Calculations on ZrCuSiAs-type LaZnAsO (space group P4/nmm) (temperature: 300, mass of: La, mass: 227.0) with Boltzmann equation in the hybrid HSE06, with La's mass set to 227 yield a ⟨κ_l⟩ (300 K, BTE, HSE06, one element assigned a different mass) of 6.04 W/(m K), a κ_L along the highest-κ_L direction with one element's mass modified (BTE, HSE06, 300 K) of 7.92 W/(m K), a lattice thermal conductivity along the least conductive direction at 300 K (BTE, HSE06, atomic mass of one element changed) of 2.29 W/(m K), a ratio of maximum to minimum directional lattice thermal conductivity at 300 K from the Boltzmann transport equation with HSE06 and a modified atomic mass for one element of 3.46, an average isotopically pure lattice thermal conductivity at 300 K (BTE, HSE06, atomic mass of one element changed) of 6.09 W/(m K) and an average phonon linewidth-to-frequency ratio at 300 K from the HSE06 Boltzmann transport equation with the mass of one element altered of 1.69 %.
Calculations on ordered Hg₀.₄Cd₀.₄Zn₀.₂Te (space group #119) with r2SCAN+rVV10 yield a formation energy per atom of -0.37 eV per atom.
Calculations on CdCa₃Te₂Br₄ (space group #160) with HSE06+D3 yield a calculated E_gap of 2.31 eV.
Calculations on InZr2TaO8 (space group P-1) with DFT (r2SCAN) yield a net magnetization of 0.00 μB per atom.